## MnZnTe2 (space group R3m), (11-20) surface, 6.5 Å film
DFT (PBE) results
remark: not the ground state; doubtful: it includes the strain energy of another functional's geometry
surface energy: 0.36 J/m²

## orthorhombic Al4Ti (space group Immm), (001)-oriented surface, 14.0 Å film
DFT (PBE) results
surface energy: 1.30 J/m²

## ZrCuSiP (space group P4/nmm), (100) surface, 3.6 Å film
WC results
surface energy: 1.92 J/m²

## tetragonal FeMnCaP2 (space group I-4m2), (100)-oriented surface, 3.8 Å film
PET-OMat-S (machine-learned potential) results
surface energy: 1.47 J/m²

## Ga3As2Sb (space group I-4m2), (100) surface, 6.2 Å film
DFT (PBEsol) results
surface energy: 0.66 J/m²

## BaHCl (space group P4/nmm), (100) surface, 4.4 Å film
DFT (PBE) results
surface energy: 0.33 J/m²

## beta-Si3N4 (space group P63/m), (0001) surface, 4.4 Å film
r2SCAN meta-GGA results
surface energy: 3.18 J/m²
lab value: Si3N4 (phase not stated): mean surface energy = 1.8 J/m² (clean powder)

## KMo3Te3 (space group P63/m), (0001) surface, 11.4 Å film
DFT (PBE) results
remark: doubtful: it includes the strain energy of another functional's geometry
surface energy: 0.74 J/m²

## K2MgCl4 (space group I4/mmm), (100) surface, 4.9 Å film
PBE+D3(BJ) results
remark: doubtful: it includes the strain energy of another functional's geometry
surface energy: 0.27 J/m²

## MnP-type SnPd, (010)-oriented surface, 7.8 Å film
PET-OMat-S (machine-learned potential) results
surface energy: 0.89 J/m²

## Ba2ZnO3 (space group C2/c), (001) surface, 18.7 Å film
revTPSS results
remark: doubtful: it includes the strain energy of another functional's geometry
surface energy: 0.74 J/m²

## rhombohedral Zn2SSe (space group R3m), (11-20)-oriented surface, 5.8 Å film
DFT (PBE) results
remark: doubtful: it includes the strain energy of another functional's geometry
surface energy: 0.36 J/m²

## tetragonal Pd2GdP2 (space group I4/mmm), (100)-oriented surface, 8.2 Å film
PBE+U results
remark: doubtful: it includes the strain energy of another functional's geometry
surface energy: 1.12 J/m²

## tetragonal VTiO4 (space group I-4m2), (100)-oriented surface, 5.7 Å film
DFT (PBE) results
surface energy: 0.49 J/m²

## alpha-PbMgNa2, (10-10)-oriented surface, 17.8 Å film
SevenNet-l3i5+D3(BJ) (machine-learned potential) results
surface energy: 0.60 J/m²

## Ag (space group Fm-3m), (001) surface, 12.2 Å film
MACE-MPA-0 (machine-learned potential) results
surface energy: 0.81 J/m²
lab value: Ag (Fm-3m): mean surface energy = 1.13 J/m² (solid-vapor interface)

## Ti2Al2CN (space group Imm2), (010) surface, 8.3 Å film
DFT (PBEsol) results
surface energy: 1.30 J/m²

## B1 AgCl, (110)-oriented surface, 15.4 Å film
PW91 results
remark: doubtful: it includes the strain energy of another functional's geometry
surface energy: 0.27 J/m²

## orthorhombic NbScSi4 (space group Amm2), (010)-oriented surface, 7.3 Å film
DFT (PBE) results
surface energy: 1.70 J/m²

## orthorhombic TaTiSi4 (space group F222), (110)-oriented surface, 4.2 Å film
DFT (PBE) results
surface energy: 1.93 J/m²

## Cs2SnI6 (space group Fm-3m), (111) surface, 20.9 Å film
DFT (PBEsol) results
remark: doubtful: it includes the strain energy of another functional's geometry
surface energy: 0.06 J/m²

## orthorhombic TiCs2Cl4Br2 (space group Imm2), (110)-oriented surface, 6.0 Å film
DFT (PBE) results
remark: doubtful: it includes the strain energy of another functional's geometry
surface energy: 0.05 J/m²

## CuAu-type PtNi, (110)-oriented surface, 9.5 Å film
WC results
remark: doubtful: it includes the strain energy of another functional's geometry
surface energy: 2.41 J/m²

## D022 Pd3Nb, (100)-oriented surface, 3.9 Å film
PET-OMAD-S (machine-learned potential) results
surface energy: 2.11 J/m²